DFT results

1. (0001) Cd2Ti2B3 surface in P-3m1, no. 164: r2SCAN (remark: on (0001), nearest to Cd) energy barrier for dissociating gaseous H2 on the surface (r²SCAN) 1.62 eV, r2SCAN transition-state energy for H2 dissociation 1.62 eV
2. (2 2 1) AuBiCl4 surface in P4122, no. 91: r2SCAN γ_surf 0.1 J m-2
3. KHf3Ti6Sn2Bi3 in C2/m: r²SCAN, with faces that a learned potential relaxed and DFT didn't formation energy of a 5 nm nanoparticle from MLIP-relaxed slabs (no DFT relaxation) -0.202 eV per atom
4. Hf2ZrO6 in P42/mnm: HSE06 net magnetization 0.0 μB per atom
5. AlRuSb in Cmce, no. 64: r²SCAN+rVV10 formation energy from the elements -0.2 eV per atom
6. V8GeSi8As7 in P4mm, no. 99: r2SCAN formation energy from the elements -0.4 eV per atom
7. W3SeS5 in Cc, no. 9: HSE06 with spin-orbit coupling HSE06 direct–fundamental gap difference including SOC 0.16 eV, HSE06 energy gap without minus with spin-orbit interaction 0.07 eV
8. Ga3CuSe5 in P1, no. 1: r²SCAN+rVV10 calculated density 5.35 g/cm^3, decomposition energy (negative if stable) -3 meV/atom, cohesive energy 3.61 eV per atom